HSE06 on r2SCAN geometries gives an O atom (bonded to 1 In and 2 Zn; 3.18 Å from the defect) at an O vacancy holding two H (charge 0; as two H on metals; the missing O was bonded to 2 In and 1 Ga; nearest metals In at 1.8 Å, Ga at 2.0 Å, In at 2.9 Å, Zn at 3.1 Å and In at 3.3 Å) in amorphous In-Ga-Zn-O (In:Ga:Zn = 3:1:1) (remark: such values missed their lab check; a learned potential made the glass; includes a lasting rearrangement of the glass) a ¹⁷O quadrupolar coupling constant C_Q of 5.73 MHz. r²SCAN predicts that a Ga atom (bonded to 4 O; to 5 O without the defect; 3.62 Å from the defect) at interstitial H (charge -1; as H on metal; nearest metals Ga at 1.7 Å, Zn at 1.7 Å, Ga at 2.4 Å, In at 2.9 Å and In at 2.9 Å) in amorphous In-Ga-Zn-O (In:Ga:Zn = 3:2:1) (remark: not checked against measurements; a learned potential made the glass; usually not the lowest form at this charge; without the cell's charged background, about 0.2 eV higher per unit of positive charge; with the core hole its sign may differ) has an initial-state gallium 1s core-electron binding energy minus its mean value in the film without defects of -0.14 eV and a change in the atom's initial-state Ga 1s binding energy on introducing the defect of -0.04 eV. DD-PBE0 on HSE06 geometries predicts that a complex of a substitutional Fe impurity at the Ga site and a substitutional Sc impurity at the Ga site in gallium(III) nitride (charge 0, spin 5/2, about C1 symmetry, nucleus: Ga with 4 N at 1.93 to 1.96 Å, 3.21 Å from the atom with the most spin) (remark: the isotropic part lacks core polarization) has an isotropic hyperfine parameter a(⁶⁹Ga) of 7.96 MHz and a dipolar hyperfine coupling T(⁶⁹Ga) (A∥ = A_iso + 2T) of 1.16 MHz. r²SCAN gives interstitial H in amorphous In-W-Zn-O with an In:W:Zn atomic ratio of 3:1:2 (155-atom supercell, sample 3) (remark: a learned potential made the glass; the activation energy is too high, to judge by measurements on In-Ga-Zn oxides) a long-range migration barrier from the lowest-energy site, charge state +1 of 1.29 eV. LC-ωPBE-D3(BJ)/SMD//B3LYP-D4 gives the aqueous oxidation of the Ga-N bond of GaCl2(H2O)-NH2 (a cluster model of GaN) by Br2 (3 further explicit waters, etchant at 1 mol/L, multistep oxidation) (remark: this method missed its lab check; includes the metal's uptake of water; the metal may hold too few waters) a free energy of the pre-reaction complex with respect to the isolated reactants at 25 °C of 28.1 kJ mol⁻¹, a relative free energy of intermediate 1 from the separated reactants, bond intact and no new group except water on the metal, 25 °C of 51.4 kJ mol⁻¹, a Gibbs energy of the second intermediate relative to the separated reactants, with the bond intact and no new group other than water on the metal after the oxidant has split, 25 °C of 30.9 kJ mol⁻¹, a Gibbs free energy of TS3 (Ga-Br bond formation) relative to the separated reactants at 25 °C of 52.7 kJ mol⁻¹, a Gibbs energy of the third intermediate relative to the separated reactants (with the bond whole and a new group other than water on the metal after the oxidant has split, 25 °C) of 21.8 kJ/mol and a product-complex free energy at 25 °C, referenced to the free reactants of 17.4 kJ mol⁻¹. r²SCAN predicts that an O atom (bonded to 2 In and 1 Ga at 1.89 to 2.19 Å) in amorphous In-Ga-Zn-O (In:Ga:Zn = 2:3:1) (pristine, quenched model 6) (remark: such values missed their lab check; a learned potential made the glass) has a ¹⁷O quadrupolar coupling constant C_Q of -3.57 MHz and an asymmetry parameter η of the electric field gradient tensor of 0.16. r2SCAN+rVV10 gives a neutral Y atom on Al's site in H-covered AlN(0001) (H on three top atoms in four, 1.00 nm² cell) (remark: includes a rearrangement of the surface; its k-points omit Γ, so the gap may be too wide) a highest occupied level of the slab (with Y in the top atomic layer (a covered site), relative to vacuum) of -7.38 eV, a lowest unoccupied level of the slab (with Y in the top atomic layer (a covered site), relative to vacuum) of -3.16 eV, a highest occupied level of the slab (with Y in the top atomic layer (a threefold site), relative to vacuum) of -7.36 eV and a lowest unoccupied level of the slab (with Y in the top atomic layer (a threefold site), relative to vacuum) of -3.10 eV. DD-PBE0 on HSE06 geometries gives a complex of a substitutional Ga impurity at the In site and a substitutional N impurity at the O site in bixbyite indium(III) oxide (Ia-3) (charge +2, spin 1/2, on the In site with 6 O at a mean 2.19 Å, about C1 symmetry, nucleus: N with 1 O at 1.36 Å, 1 Ga at 1.92 Å and 1 In at 2.54 Å, part of the defect and with the most spin) an a_iso(¹⁴N) of 30.0 MHz, an axial part b of the ¹⁴N hyperfine interaction (A∥ = a_iso + 2b) of 35.7 MHz, a C_Q(¹⁴N) of -5.05 MHz and a spin-up minus spin-down electron count in the atom's Voronoi cell of 0.709 electrons. r2SCAN-D4/SMD//B3LYP-D4 predicts that water attack on cluster-modeled SiO2 (Si(OH)2F-OSiH3) with Si-O bond rupture in aqueous solution (pure water, 6 explicit water molecules added, via the associative pathway) (remark: this method missed its lab check; in ωB97M-V/SMD it lies below a neighboring minimum, so is no barrier from that side) has a TS2 free energy referenced to the free reactants (H-transfer step, T = 25 °C) of 27.1 kJ mol⁻¹, a free energy of the third activated complex (H transfer) relative to the sum of the individual reactant free energies at 25 °C of 35.8 kJ mol⁻¹ and a G(TS4) − G(separated reactants) for Si-O cleavage at 25 °C of 42.2 kJ mol⁻¹. HSE06 ΔSCF on r2SCAN geometries predicts that Sc on Al's site next to a vacancy of N in wurtzite AlN (P63mc) (charge +1, atom: N with 3 Al at 1.87 to 1.88 Å and 1 Sc at 2.02 Å, 2.0 Å from the defect) (remark: such values missed their lab check) has a N 1s core-level binding energy shift from the defect-free crystal of 0.14 eV. PBEsol gives rock salt Zn0.67Mg0.33O with S on 4.17% of the anion sites (stress-free, one quasi-random Zn32Mg16O46S2 cell) (remark: not checked against measurements) a unit-cell parameter a of 4.288 Å. r²SCAN predicts that an O atom (bonded to 2 In and 2 Zn; 3.54 Å from the defect) at an O vacancy (charge +2; the missing O was bonded to 4 In; nearest metals In at 2.3 Å, In at 2.4 Å, In at 2.4 Å, Zn at 2.8 Å and In at 3.3 Å) in amorphous In-Ga-Zn-O (In:Ga:Zn = 1:1:2) (remark: not checked against measurements; a learned potential made the glass; includes a lasting rearrangement of the glass; without the cell's charged background, about 0.2 eV higher per unit of positive charge; with the core hole its sign may differ) has an initial-state oxygen 1s core-electron binding energy minus its mean value in the film without defects of 0.49 eV and a change in the atom's initial-state O 1s binding energy on introducing the defect of -0.01 eV. optB88-vdW on rev-vdW-DF2 geometries gives an ordered monolayer of the amine C6H7N (R-NH2 → RNH2*, R = phenyl) on bare Ir(111) (5.24 molecules per nm², 2 per cell) (remark: not checked against measurements; noisy by about 0.05 eV) a WF of the uncoated surface of 5.78 eV. PBEsol gives Ta_3 on TiN(111):NH, with NH in all sites of the next N layer (putative global minimum, including any reaction with the surface) (remark: the same calculation in r2SCAN+rVV10 missed its lab check; it reacts with the surface, and a lower structure may well be missing; an idealized termination) an energy gain per atom on clustering of isolated adatoms (positive if clustering is favourable) of 0.21 eV and an E_f/atom, referenced to the bulk metal of -0.09 eV. ωB97X-D3(BJ) gives the insertion reaction MoOCl4 + SiHCl → MoO(SiHCl2)Cl3 in the gas phase an internuclear distance R(Mo-Cl) of the ruptured bond in the reaction product of 3.87 Å, a residual Mo···Cl Mayer bond order in the product after cleavage of that bond of 0.03, a d(Mo–Si) of the new bond in the product of 2.55 Å, a Mayer bond order of the new Mo-Si bond in the product of 0.83, a d(Si–Cl) of the new bond in the product of 2.04 Å and a Mayer bond order of the new Si-Cl bond in the product of 1.19. r2SCAN-D4/SMD//B3LYP-D4 gives Sc-N bond breaking by H3PO4(aq) in ScN modeled as a Sc(OH)2(H2O)-NHSc(OH)2(H2O) cluster (microsolvated by 3 extra waters, 1 mol/L etchant, metal binds the entering ligand first) (remark: this method missed its lab check; includes the metal's uptake of water; the metal may hold too few waters; forms with a further bridge, which can be much lower, were left out) a free energy of the pre-reaction complex with respect to the isolated reactants at 25 °C of -121.0 kJ mol⁻¹, a ΔG(INT) relative to isolated reactants (bond unbroken, new metal-bound group other than H₂O, T = 25 °C) of -157.3 kJ mol⁻¹ and a Gibbs free energy of TS2 (Sc–N bond cleavage with H transfer) relative to the separated reactants at 25 °C of -102.6 kJ mol⁻¹.